Calculations on SrGe$_{2}$Te$_{3}$ (P$\bar{3}$m1) with rVV10+SOC yield a second-order elastic constant C$_{13}$ of 30.41 GPa, a second-order elastic constant C$_{33}$ of 70.01 GPa, a second-order elastic constant C$_{44}$ of 40.30 GPa, a Poisson's ratio ν$_{H}$ in the Hill approximation of 0.228, a longitudinal wave velocity of the polycrystalline aggregate of 3.809 km/s and a transverse sound velocity v$_{t}$ of the polycrystalline aggregate of 2.261 km/s.

Calculations on Ac$_{2}$SeH$_{4}$ (R$\bar{3}$m) with DFT-PBEsol yield a second-order elastic constant C$_{13}$ of 31.26 GPa, a second-order elastic constant C$_{33}$ of 119.5 GPa, a second-order elastic constant C$_{44}$ of 28.43 GPa, a Poisson's ratio ν$_{H}$ in the Hill approximation of 0.258, a longitudinal wave velocity of the polycrystalline aggregate of 3.942 km/s and a transverse sound velocity v$_{t}$ of the polycrystalline aggregate of 2.252 km/s.

Calculations on Rb$_{2}$CaF$_{2}$I$_{2}$ (I4/mmm) with DFT-r2SCAN yield a second-order elastic constant C$_{13}$ of 6.35 GPa, a second-order elastic constant C$_{33}$ of 26.25 GPa, a second-order elastic constant C$_{44}$ of 9.10 GPa, a Poisson's ratio ν$_{H}$ in the Hill approximation of 0.228, a longitudinal wave velocity of the polycrystalline aggregate of 3.104 km/s and a transverse sound velocity v$_{t}$ of the polycrystalline aggregate of 1.841 km/s.

Calculations on ordered Hf$_{3}$Zr$_{0.5}$Ti$_{0.5}$P (P4/mmm) with DFT-PBEsol yield a second-order elastic constant C$_{13}$ of 49.97 GPa, a second-order elastic constant C$_{33}$ of 263.7 GPa, a second-order elastic constant C$_{44}$ of 15.35 GPa, a maximum local spin moment of 0.236 μB and a Poisson's ratio ν$_{H}$ in the Hill approximation of 0.345.

With DFT-r2SCAN, we obtain for BiScCl6 (R-3) a second-order elastic constant C$_{13}$ of 18.62 GPa, a second-order elastic constant C$_{33}$ of 48.22 GPa, a second-order elastic constant C$_{44}$ of 23.62 GPa, a Poisson's ratio ν$_{H}$ in the Hill approximation of 0.225, a longitudinal wave velocity of the polycrystalline aggregate of 3.574 km/s and a transverse sound velocity v$_{t}$ of the polycrystalline aggregate of 2.129 km/s.

With DFT-PBEsol, we obtain for Zr2C (P-3m1) a second-order elastic constant C$_{13}$ of 49.00 GPa, a second-order elastic constant C$_{33}$ of 212.9 GPa, a second-order elastic constant C$_{44}$ of 20.11 GPa and a Poisson's ratio ν$_{H}$ in the Hill approximation of 0.305.

With DFT-HSE06, we obtain for Mo$_{2}$RhAl (P4/mmm) (on the lattice of Mo2RhCo) a second-order elastic constant C$_{13}$ of 293.5 GPa, a second-order elastic constant C$_{33}$ of 387.9 GPa, a second-order elastic constant C$_{44}$ of 217.7 GPa, a Poisson's ratio ν$_{H}$ in the Hill approximation of 0.325, a longitudinal wave velocity of the polycrystalline aggregate of 7.243 km/s and a transverse sound velocity v$_{t}$ of the polycrystalline aggregate of 3.685 km/s.

With DFT-PBEsol, we obtain for TiRu$_{2}$Ni (P4/mmm) a second-order elastic constant C$_{13}$ of 216.9 GPa, a second-order elastic constant C$_{33}$ of 314.4 GPa, a second-order elastic constant C$_{44}$ of 165.0 GPa, a Poisson's ratio ν$_{H}$ in the Hill approximation of 0.305, a longitudinal wave velocity of the polycrystalline aggregate of 6.409 km/s and a transverse sound velocity v$_{t}$ of the polycrystalline aggregate of 3.393 km/s.

Calculations on Ta2CrCu (P4/mmm) with DFT-PBEsol yield a second-order elastic constant C$_{13}$ of 173.3 GPa, a second-order elastic constant C$_{33}$ of 269.8 GPa, a second-order elastic constant C$_{44}$ of 32.36 GPa, a Poisson's ratio ν$_{H}$ in the Hill approximation of 0.402, a longitudinal wave velocity of the polycrystalline aggregate of 4.507 km/s and a transverse sound velocity v$_{t}$ of the polycrystalline aggregate of 1.824 km/s.

With DFT-r2SCAN, we obtain for BaYMn$_{4}$P$_{4}$ (P4/mmm) (at 3 GPa) a second-order elastic constant C$_{13}$ of 74.11 GPa, a second-order elastic constant C$_{33}$ of 142.7 GPa, a second-order elastic constant C$_{44}$ of 78.24 GPa, a maximum local spin moment of 2.047 μB, a Poisson's ratio ν$_{H}$ in the Hill approximation of 0.247 and a longitudinal wave velocity of the polycrystalline aggregate of 6.037 km/s.

Calculations on LiPtPd2 (P4/mmm) (on the lattice of MgPtPd2) with DFT-HSE06 yield a second-order elastic constant C$_{13}$ of 93.69 GPa, a second-order elastic constant C$_{33}$ of 142.5 GPa, a second-order elastic constant C$_{44}$ of 56.76 GPa, a Poisson's ratio ν$_{H}$ in the Hill approximation of 0.335, a longitudinal wave velocity of the polycrystalline aggregate of 3.636 km/s and a transverse sound velocity v$_{t}$ of the polycrystalline aggregate of 1.814 km/s.

With DFT-r2SCAN, we obtain for TiMnIrNi (P4$_{2}$/mmc) a second-order elastic constant C$_{13}$ of 172.7 GPa, a second-order elastic constant C$_{33}$ of 286.8 GPa, a second-order elastic constant C$_{44}$ of 112.7 GPa, a maximum local spin moment of 3.716 μB, a Poisson's ratio ν$_{H}$ in the Hill approximation of 0.307 and a longitudinal wave velocity of the polycrystalline aggregate of 5.373 km/s.